Simulation summary

At the B2GP-PLYP-D3(BJ)//ωB97X-D3(BJ) level, the gas-phase ion-pair formation e⁻ + Htriaz → triaz⁺ + H⁻ + e⁻ (parent molecule: 1,3-diisopropyltriazene, triaz: the neutral radical of the 1,3-diisopropyltriazenido ligand) (remark: not checked against measurements) shows a thermochemical threshold energy at 0 K of 9.64 eV.
At the CCSD(T)//ωB97X-D3(BJ) level, dissociative ionization of gas-phase SI2 by electron impact to give SI⁺ + I + 2e⁻ (remark: not checked against measurements) shows a thermochemical threshold energy at 0 K of 10.52 eV.